CsK<sub>2</sub>Sb (Fm-3m) by DFT (PBE) → mass per unit volume 3.30 g/cm3, cohesive energy per atom 1.69 eV per atom
Cs<sub>3</sub>Cu<sub>2</sub>O<sub>4</sub> (Cmcm) by r2SCAN+rVV10 → mass per unit volume 5.51 g/cm3, energy relative to competing phases 1 meV per atom, cohesive energy per atom 3.67 eV per atom
CsI<sub>6</sub>RbSn<sub>2</sub> (P6<sub>3</sub>/mmc) by r2SCAN+rVV10 → mass per unit volume 4.40 g/cm3, energy relative to competing phases 52 meV per atom, cohesive energy per atom 2.72 eV per atom
Cd<sub>3</sub>Li<sub>2</sub>NaP<sub>3</sub> (I-4m2) by r2SCAN meta-GGA → mass per unit volume 4.36 g/cm3, cohesive energy per atom 2.47 eV per atom